Computed values

Q: What does AFQMC on cohesion (with the RPA's size correction) give for zinc-blende magnesium telluride?
A: The AFQMC atomization energy per atom is 3.06 eV/atom and the proportion of the cohesion energy arising from correlation effects is 32.1 %.
Experimentally, MgTe (phase not stated) has a cohesive energy of 132 kcal/mol (four-coordinate structure).

Q: What does AFQMC on cohesion (with the RPA's size correction) give for K2CdZnF6 (space group P4/mmm)?
A: The AFQMC atomization energy per atom is 3.665 eV/atom and the proportion of the cohesion energy arising from correlation effects is 28 %.

Q: What does AFQMC on cohesion (with the RPA's size correction) give for K2AlH4F (space group P4/mmm)?
A: The AFQMC atomization energy per atom is 2.86 eV/atom and the proportion of the cohesion energy arising from correlation effects is 26 %.

Q: What does AFQMC on cohesion (with the RPA's size correction) give for stannite copper magnesium tin sulfide?
A: The AFQMC atomization energy per atom is 3.81 eV/atom and the proportion of the cohesion energy arising from correlation effects is 44 %.

Q: What does AFQMC on cohesion (with the RPA's size correction) give for monoclinic aluminum orthoniobate (space group C2/m)?
A: The AFQMC atomization energy per atom is 6.664 eV/atom and the proportion of the cohesion energy arising from correlation effects is 37 %.

Task: estimate the AFQMC on cohesion (with the RPA's size correction) result for Sr2ZnTeO6 (space group C2/m).
Answer: AFQMC atomization energy per atom 4.611 eV/atom and proportion of the cohesion energy arising from correlation effects 44 %

Q: What does AFQMC on cohesion (with the RPA's size correction) give for beta-GaO(OH) (space group Pmn21)?
A: The AFQMC atomization energy per atom is 4.45 eV/atom and the proportion of the cohesion energy arising from correlation effects is 38 %.

Q: What does AFQMC on cohesion (with the RPA's size correction) give for PbMg2Cl6 (space group P-31m)?
A: The AFQMC atomization energy per atom is 3.552 eV/atom and the proportion of the cohesion energy arising from correlation effects is 29 %.

Task: estimate the AFQMC on cohesion (with the RPA's size correction) result for anti-La2O3-type trimagnesium dinitride.
Answer: AFQMC atomization energy per atom 3.668 eV/atom and proportion of the cohesion energy arising from correlation effects 46 %
When Mg3N2 (Ia-3) is measured, the cohesive energy is 439.58 kcal/mol (0 K).

Task: estimate the AFQMC on cohesion (with the RPA's size correction) result for Li2MgGeTe4 (space group I-4).
Answer: AFQMC atomization energy per atom 3.046 eV/atom and proportion of the cohesion energy arising from correlation effects 40 %

Q: What does AFQMC on cohesion (with the RPA's size correction) give for RbInTe2 (space group R-3m)?
A: The AFQMC atomization energy per atom is 2.79 eV/atom and the proportion of the cohesion energy arising from correlation effects is 49 %.

Task: estimate the AFQMC on cohesion (with the RPA's size correction) result for Ba2MgF6 (space group I4/mmm).
Answer: AFQMC atomization energy per atom 5.227 eV/atom and proportion of the cohesion energy arising from correlation effects 24 %

Q: What does AFQMC on cohesion (with the RPA's size correction) give for chalcopyrite MgSnAs2 (space group I-42d)?
A: The AFQMC atomization energy per atom is 3.127 eV/atom and the proportion of the cohesion energy arising from correlation effects is 49 %.

Q: What does AFQMC on cohesion (with the RPA's size correction) give for chalcopyrite MgSnP2?
A: The AFQMC atomization energy per atom is 3.429 eV/atom and the proportion of the cohesion energy arising from correlation effects is 47 %.

Q: What does AFQMC on cohesion (with the RPA's size correction) give for orthorhombic CaCl2 (space group Pnnm)?
A: The AFQMC atomization energy per atom is 4.28 eV/atom and the proportion of the cohesion energy arising from correlation effects is 21 %.
In the lab, CaCl2 (Pnnm) shows a cohesive energy of 4.23 eV per atom.

Q: What does AFQMC on cohesion (with the RPA's size correction) give for PbCl2-type BaBrCl (space group Pnma)?
A: The AFQMC atomization energy per atom is 4.278 eV/atom and the proportion of the cohesion energy arising from correlation effects is 23 %.

Task: estimate the AFQMC on cohesion (with the RPA's size correction) result for Ca3GeN3 (space group R-3).
Answer: AFQMC atomization energy per atom 4.36 eV/atom and proportion of the cohesion energy arising from correlation effects 47 %

Task: estimate the AFQMC on cohesion (with the RPA's size correction) result for ZnAlPSe (space group R3m).
Answer: AFQMC atomization energy per atom 3.59 eV/atom and proportion of the cohesion energy arising from correlation effects 39 %

Task: estimate the AFQMC on cohesion (with the RPA's size correction) result for Li5PS (space group P4/mmm).
Answer: AFQMC atomization energy per atom 3.18 eV/atom and proportion of the cohesion energy arising from correlation effects 36 %

Task: estimate the AFQMC on cohesion (with the RPA's size correction) result for lead difluoride (space group Fm-3m).
Answer: AFQMC atomization energy per atom 4.18 eV/atom and proportion of the cohesion energy arising from correlation effects 40 %
Measurements on PbF2 (phase not stated) find a cohesive energy of 3.51 eV per atom (heats of formation).

Q: What does AFQMC on cohesion (with the RPA's size correction) give for SrCa(O2)2 (space group C2)?
A: The AFQMC atomization energy per atom is 4.52 eV/atom and the proportion of the cohesion energy arising from correlation effects is 45 %.

Q: What does AFQMC on cohesion (with the RPA's size correction) give for C3A (space group I4/mmm)?
A: The AFQMC atomization energy per atom is 5.89 eV/atom and the proportion of the cohesion energy arising from correlation effects is 31 %.

Q: What does AFQMC on cohesion (with the RPA's size correction) give for rock-salt muriate of potash?
A: The AFQMC atomization energy per atom is 3.384 eV/atom and the proportion of the cohesion energy arising from correlation effects is 24 %.
As measured, KCl (Fm-3m) has a cohesive energy of 3.35 eV per atom (NaCl structure).

Task: estimate the AFQMC on cohesion (with the RPA's size correction) result for barium zinc fluoride (space group Cmc21).
Answer: AFQMC atomization energy per atom 4.511 eV/atom and proportion of the cohesion energy arising from correlation effects 26 %

Q: What does AFQMC on cohesion (with the RPA's size correction) give for phosphorus(V) oxide (space group Fdd2)?
A: The AFQMC atomization energy per atom is 5.07 eV/atom and the proportion of the cohesion energy arising from correlation effects is 42 %.
In experiments on P4O10 (phase not stated), the cohesive energy is 6734.3 kJ/mol (enthalpy of atomisation at 298 K).

Q: What does AFQMC on cohesion (with the RPA's size correction) give for CsCdAs (space group P4/nmm)?
A: The AFQMC atomization energy per atom is 2.10 eV/atom and the proportion of the cohesion energy arising from correlation effects is 62.6 %.

Q: What does AFQMC on cohesion (with the RPA's size correction) give for AgCd2AlTe4 (space group I-42m)?
A: The AFQMC atomization energy per atom is 2.77 eV/atom and the proportion of the cohesion energy arising from correlation effects is 44 %.

Task: estimate the AFQMC on cohesion (with the RPA's size correction) result for CaBe2As2 (space group P-3m1).
Answer: AFQMC atomization energy per atom 3.69 eV/atom and proportion of the cohesion energy arising from correlation effects 37 %

Q: What does AFQMC on cohesion (with the RPA's size correction) give for InAl3N4 (space group Cm)?
A: The AFQMC atomization energy per atom is 5.27 eV/atom and the proportion of the cohesion energy arising from correlation effects is 39.3 %.

Task: estimate the AFQMC on cohesion (with the RPA's size correction) result for NaAgF2 (space group R-3m).
Answer: AFQMC atomization energy per atom 3.48 eV/atom and proportion of the cohesion energy arising from correlation effects 34 %

Task: estimate the AFQMC on cohesion (with the RPA's size correction) result for Na2HgGeSe4 (space group I-42m).
Answer: AFQMC atomization energy per atom 2.87 eV/atom and proportion of the cohesion energy arising from correlation effects 46 %

Q: What does AFQMC on cohesion (with the RPA's size correction) give for xenotime-type scandium orthoarsenate?
A: The AFQMC atomization energy per atom is 5.55 eV/atom and the proportion of the cohesion energy arising from correlation effects is 41 %.